Computed values

| Compound | Space group | Case | Functional | Remark | Result |
|---|---|---|---|---|---|
| NiGe2 | Fm-3m | - | HSE | - | formation energy -0.15 eV per atom |
| monoclinic Ti<sub>2</sub>AlInN | P2/c, monoclinic | 2 + 2 superlattice | r²SCAN | - | formation energy -0.94 eV per atom |
| rhombohedral Cu<sub>3</sub>Ni<sub>3</sub>C<sub>2</sub> | R32, rhombohedral | 1 + 1 superlattice | PET-OMat-S (machine-learned potential) | - | elastic Debye temperature θ<sub>D</sub> 418.7 K |
| tetragonal CdPbP<sub>2</sub> | I-42d, tetragonal | - | LDA | doubtful: it includes the strain energy of another functional's geometry | formation energy 0.11 eV per atom |
| orthorhombic AgCuAuInBi<sub>2</sub> | Pmm2, orthorhombic | 1 + 1 superlattice | PET-OMat-S (machine-learned potential) | - | polycrystalline shear modulus in the Voigt-Reuss-Hill approximation 13.21 GPa; VRH Young's modulus 36.90 GPa; max. Γ phonon freq. (computed cell) 135.8 cm-1; Hill-averaged Poisson ratio 0.397; v<sub>L</sub> (polycrystal) 2.756 km/s; v<sub>t</sub> (polycrystal) 1.140 km/s |
| purple plague (AuAl2) | Fm-3m | - | LDA+SOC | - | electronic DOS in a window of about ±0.4 eV centered on the Fermi energy 0.284 states/eV per atom |
| WMoP2Br2 | No. 156 | - | SevenNet-0+D3(BJ) (machine-learned potential) | doubtful: it relaxed to a cell whose proportions differ from the given one's by over 8% | formation energy -0.48 eV per atom |
| trigonal Zr<sub>6</sub>CN | P312, trigonal | - | LDA | doubtful: it includes the strain energy of another functional's geometry | formation energy -0.75 eV per atom |
| tetragonal Co<sub>2</sub>Al<sub>2</sub>SiGe | P4/nmm, tetragonal | 2 + 2 superlattice | PBEsol+DMFT | - | max. long-lived d moment (PM state) 0.227 μ_B; largest instantaneous d-electron local moment 1.351 μ_B; mass enhancement m*/m 1.371 |
| tetragonal MgHfZrPd | P4mm, tetragonal | - | PET-MAD-S 1.6 (machine-learned potential) | - | V/N 20.1 Å³ per atom |
| Ir4CoPtNi2 | P-4m2 | 2 + 2 superlattice | r²SCAN+rVV10 | - | V/N 12.8 Å³ per atom |
| monoclinic Hf<sub>2</sub>Ta<sub>2</sub>InGa | P2/m, monoclinic | 1 + 1 superlattice | BEEF-vdW | - | electronic DOS in a window of about ±0.4 eV centered on the Fermi energy 0.688 states/eV per atom |
| tetragonal Hf<sub>2</sub>Ta<sub>2</sub>WRu | P4/mmm, tetragonal | 1 + 1 superlattice | r²SCAN | - | formation energy -0.29 eV per atom |
| Pd2NiPtSi2 | P21/m | 2 + 2 superlattice | GGA-PBEsol | - | V/N 13.6 Å³ per atom |
| SnAt2 | - | sheet, two layers, turned 180°, At over At | sX-LDA | - | IP 6.02 eV |
| orthorhombic Pb<sub>4</sub>Cd<sub>2</sub>Se<sub>3</sub>S<sub>3</sub> | Pmmm, orthorhombic | 1 + 1 superlattice | rev-vdW-DF2 | doubtful: it includes the strain energy of another functional's geometry | formation energy -0.58 eV per atom |